Computed values

With DFT-r2SCAN, we obtain for a pair made of indium at the zinc position and the zinc vacancy in ZnO (μ_tot(q = +1) = 2 μB, μ_tot(q = 0) = 1 μB) (remark: one charge would lose its carrier to a band; depends on the cell's size) a mass-weighted displacement ΔQ between charge states +1 and 0 of 1.18 amu^½ Å and a maximum atomic displacement between charge states +1 and 0 of 0.07 Å.
Calculations on the reaction H(g) + CH3* → CH2* + H2(g) (abstraction by a radical) at a surface C atom on otherwise hydrogen-terminated diamond(110) (adjacent C-H group, surface supercell of 1.07 nm²) with rev-vdW-DF2//r²SCAN+rVV10 (remark: r2SCAN+rVV10 missed its lab check on barriers) yield an Ea (relative to the adsorbed state) of 0.09 eV, a transition-state energy relative to the separated reactants of -0.12 eV, a reverse barrier from the adsorbed products of 0.57 eV and an overall kinetic barrier for reaction and desorption (largest cumulative climb between any state and a later one) of 0.09 eV.